DFT results

| Formula | Space group | System | Theory | Remark | Result |
|---|---|---|---|---|---|
| boron-doped wurtzite AlN (8.33% of cation sites) | - | -2% biaxially strained (0001) film, disorder represented by a single Al<sub>44</sub>B<sub>4</sub>N<sub>48</sub> SQS, concerted polarization flip through the flat-layered hexagonal structure | HSE06 on r2SCAN+rVV10 geometries | - | calculated energy band gap (at the transition state) 5.17 eV |
| hydroxylated β-Ga<sub>2</sub>O<sub>3</sub> substrate, (010) face, OH site density 5.8 nm^-2 (terminal) and 5.8 nm^-2 (bridging) | - | reaction O-H* + InMe2(dmp) → O-InMe(dmp)* + CH4 (first ligand exchange; dmp = 3-dimethylaminopropyl), 1.37 nm² surface cell | RPBE//r2SCAN+rVV10 | r2SCAN+rVV10 missed its lab check on barriers; a higher saddle may lie on the way; a lower path may exist; other bonds change too | reverse activation energy from the adsorbed products 1.70 eV |
| ordered Hf<sub>0.5</sub>Zr<sub>0.5</sub>O<sub>2</sub> | Pc, No. 7 | F at the O position, polar o-phase, (001) planes stacked Hf/Zr/Hf/Zr, q = +1, O site with 2 × d(Hf–O) of 2.04–2.13 Å and 1 × d(Zr–O) of 2.17 Å | r²SCAN | - | ⟨q<sub>Bader</sub>⟩ over 2 O atoms at 2.8 Å from the defect centre -1.33 e; Bader partial charge q on one oxygen atom lying 2.9 Å from the defect center -1.32 e; Bader partial charge q on one oxygen atom lying 3.0 Å from the defect center -1.32 e; Bader partial charge q on one oxygen atom lying 3.1 Å from the defect center -1.34 e; Bader partial charge q on one zirconium atom lying 3.2 Å from the defect center 2.67 e; Bader partial charge q on one oxygen atom lying 3.4 Å from the defect center -1.33 e |
| zinc-blende Ge<sub>0.5</sub>Si<sub>0.5</sub> | - | Ni at the Si position, atoms exchanged with reservoirs of the pure elements | rev-vdW-DF2 with HSE06 band edges | not checked against measurements | defect formation energy E^f for a mid-gap Fermi level 1.23 eV; ground-state defect charge for E<sub>F</sub> − E<sub>V</sub> = E<sub>g</sub>/2 0.00 e |
| Al1 Ru1 | Pm-3m, No. 221 | Ru antisite on the Al site | r²SCAN | - | relaxation volume in a 216-site supercell 2.4 Å³; shortest defect–Ru distance 2.60 Å; Bader charge on the Ru point-defect atom 0.07 e; μ_Ru of the defect atom (local, > 0 if aligned with the cell moment) 1.42 μ_B |
| amorphous mixed oxide of indium, gallium and zinc in the atomic proportions 2:2:1 | - | In atom (bonded to 5 O at 2.00 to 2.22 Å), pristine structure from quench run 1 | r2SCAN with semicore states | such values missed their lab check, which had only other elements; a learned potential made the glass | ¹¹⁵In NQCC (C_Q) 257 MHz |
| pristine Hf-terminated (110) surface of CuAl<sub>2</sub>-type Hf<sub>2</sub>Si | - | as-cut d<sub>12</sub> = 0.87 Å, second layer (Si), 1x1 surface unit cell | r2SCAN + Boltzmann transport | this method missed its lab check on pure metals | surface diffuseness 1 − p (0 = fully specular) 0.285; ⟨Δρ·d⟩ per surface, average over current directions, thick film 9.63 μΩ cm nm; Δρ·d per surface, thick-film limit, I ∥ [001] 6.40 μΩ cm nm; Δρ·d per surface, thick-film limit, I ∥ [1-10] 12.93 μΩ cm nm; surface diffuseness 1 − p of the unrelaxed structure (0 = fully specular) 0.266; slope of film resistivity versus inverse thickness per surface, thick-film limit, if surface scattering were fully diffuse 33.73 μΩ cm nm |
| electron-impact ion-pair formation from gas-phase CrO<sub>2</sub>I<sub>2</sub> giving I⁺ and CrO<sub>2</sub>I⁻ | - | - | CCSD(T)//ωB97X-D3(BJ) | not checked against measurements; some of this molecule's thresholds have a large triples correction; includes a large, rough spin-orbit shift | thermodynamic energy threshold E<sub>thr</sub> at 0 K 8.92 eV |
| Ga1 In1 O4 Zn1 | P2/m, No. 10 | vacancy-W pair (V<sub>Ga</sub>–W<sub>In</sub>), Ga and Zn ordered in rows, charge +1, spin 1/2, on the In site with 6 O at a mean 2.19 Å, about C1 symmetry, nucleus: In with 6 O at 2.14 to 2.21 Å, 4.85 Å from the atom with the most spin | PBEsol on HSE06 geometries | not fully relaxed; the isotropic part lacks core polarization | ¹¹⁵In isotropic hyperfine constant -3.66 MHz; ¹¹⁵In dipolar hyperfine coupling T (A∥ = A<sub>iso</sub> + 2T) 0.14 MHz |
| Ru (0001), bare | - | reaction [C4H7O]* + Ru(tmm)(CO)3 → [C4H7O]Ru(tmm)(CO)2* + CO (Ru(tmm)(CO)3 = tricarbonyl(trimethylenemethane)ruthenium) at a full inhibitor layer of butanal (bound by butanal → C4H7O* + ½ H2; 3.8 per nm²), lateral cell area 1.57 nm², under 10 Pa of gas | transition-state theory on optB88-vdW//r2SCAN+rVV10 | not checked against measurements; from a constrained structure, not a true saddle; with estimated vibrations | log10 k<sub>fwd</sub> (k<sub>fwd</sub> in s⁻¹, adsorbed reactant) at 250 °C -11.9 |
| cubic BAs | F-43m, No. 216 | F at the As position, q = +1, S = 1/2, F relaxed off-site, no electron-phonon scattering, defect density 1e20 cm⁻³ | HSE06 (partly with r2SCAN force constants) + T-matrix and Boltzmann transport | the same calculation in r2SCAN missed its lab check on dopants that give free carriers; leaves out scattering by the defect's spin or reorientation; from a small supercell, whose images affect the defect strongly | average inverse relaxation time for phonon-defect scattering at 1.5 THz (mass term only) 0.11 ns⁻¹; average inverse relaxation time for phonon-defect scattering at 2 THz (mass term only) 0.35 ns⁻¹; average inverse relaxation time for phonon-defect scattering at 3 THz (mass term only) 1.7 ns⁻¹; average inverse relaxation time for phonon-defect scattering at 4 THz (mass term only) 5.8 ns⁻¹; average inverse relaxation time for phonon-defect scattering at 6 THz (mass term only) 35 ns⁻¹; average inverse relaxation time for phonon-defect scattering at 8 THz (mass term only) 62 ns⁻¹ |
| amorphous SiO<sub>2</sub> with 4.1 OH/nm² | - | reaction [C2H2O2]H* + RuO4 → [C2H2O2]ORuO2(OH)* at a full inhibitor layer of acetic acid (bound by AcOH + OH* → C2H3O2* + H2O; 3.4 per nm²), less one molecule per cell,, lateral cell area 1.45 nm², under 10 Pa of gas | transition-state theory on optB88-vdW//r2SCAN+rVV10 | not checked against measurements; one patch of a glass that a learned potential made; the slab has a lower form; with estimated vibrations | Arrhenius activation energy referenced to the adsorbed state at 250 °C 1.21 eV; log10 k<sub>fwd</sub> (k<sub>fwd</sub> in s⁻¹, adsorbed reactant) at 250 °C -0.6; lg(k<sub>rev</sub>/s⁻¹), T = 250 °C -4.1; log10 of the reaction probability per surface collision at 250 °C -11.7 |
| hydroxylated (-111) facet of monoclinic HfO<sub>2</sub> carrying 2.3 terminal OH per nm², 2.3 bridging OH per nm² and 2.3 H<sub>2</sub>O per nm² | - | etch step *Hf + *OH + HF(g) → *Hf-F + H2O(g) (HF turning OH into H2O), 1.31 nm² surface cell | rev-vdW-DF2//r2SCAN+rVV10 | not checked against measurements | activation barrier relative to the adsorbed state 0.17 eV; ΔE<sub>TS</sub> (relative to the separated reactants) -0.59 eV; reverse activation energy from the adsorbed products 0.71 eV |
| MgF<sub>2</sub> (110) surface | - | reaction Mg* + F* + H2(g) → MgH* + HF(g) at a top Mg atom (originally bonded to 5 F), 1.58 nm² surface cell | HSE06-D3(BJ)//r2SCAN+rVV10 | not checked against measurements; a state may be metastable | ΔE<sub>uptake</sub> of the ligand 2.34 eV |
| NbBr<sub>2</sub>⁻ + O dissociation channel of electron attachment to an isolated NbOBr<sub>2</sub> molecule | - | - | PBE0-D3(BJ)//ωB97X-D3(BJ) | not checked against measurements; a ground state's spin is unsure | thermodynamic energy threshold E<sub>thr</sub> at 0 K 5.44 eV |
| the reaction CH2C(O)CH2O* → CH2C(CH2)O* + O* on Cu(111) | - | - | rev-vdW-DF2 | - | C-O bond length in the transition state (breaking bond) 2.38 Å; magnitude of the imaginary frequency at the transition state in the rigid-slab approximation 108 1/cm; Bader charge on the adsorbate in the transition state (net) -1.41 e; zero-point energy correction to the forward activation energy -0.09 eV |